Calculated properties

GGA-PBEsol gives Ta7Co6 [R-3m] (+2% uniaxial strain along [0001]) an average volume per atom of 14.0 Å³ per atom.
r²SCAN gives Cd6Se5S [P-62m, no. 189] an average volume per atom of 22.9 Å³ per atom.
GGA-PBEsol gives Hf3ZrO8 [P-4m2, no. 115] ((110) plane strained biaxially by -1%) an average volume per atom of 10.7 Å³ per atom.
GGA-PBEsol gives Cu4Si2SeSTe4 [Cm] an average volume per atom of 22.9 Å³ per atom.
HSE06+D3(BJ) gives Al6Te2Se3S [P3m1, no. 156] an average volume per atom of 25.0 Å³ per atom.
r²SCAN predicts that In2AsSb [Aem2, no. 39] has an average volume per atom of 31.7 Å³ per atom.
r²SCAN predicts that TaNiCu2 [Pmmn, no. 59] has an average volume per atom of 12.7 Å³ per atom.
PET-MAD-S 1.6 (machine-learned potential) predicts that Pd2AuTl [P4_2/mmc, no. 131] (remark: doubtful: it relaxed to a cell whose proportions differ from the given one's by over 8%) has an average volume per atom of 17.6 Å³ per atom.
GGA-PBEsol gives CdZn4Se4Te [R3m] (-1% biaxial strain in the (0001) plane) an average volume per atom of 24.2 Å³ per atom.
GGA-PBEsol gives CsTlCu2I4 [I222, no. 23] an average volume per atom of 39.3 Å³ per atom.
HSE gives Mg5Hf3 [I4/mmm, no. 139] an average volume per atom of 21.8 Å³ per atom.
r²SCAN predicts that MoCu3Al6 [P3m1, no. 156] has an average volume per atom of 15.2 Å³ per atom.